{"compound": "K4ThSe4", "space_group": "#12", "method": "HSE", "average first-shell bond length around the Se site [Å]": 3.138}